At the r²SCAN level, ytterbium palladium arsenide (YbPd$_{2}$As$_{2}$) in I4/mmm, #139 shows an unscreened Drude plasma energy of 4.39 eV, an unscreened plasma energy (minimum over polarisation directions) of 3.96 eV, a lowest plasmon energy ħω_pl of 14.34 eV, a −Re(ε)/Im(ε) at a wavelength of 633 nm of 0.17, a solar absorptance at zero transmittance of 47 % and a daylight transmittance of a 10 nm film of 39 %. At the r²SCAN level, barium nickel nitride (Ba$_{2}$Ni$_{3}$N$_{2}$) in Aea2, #41 shows a total magnetic moment per atom of 0.17 μB per atom.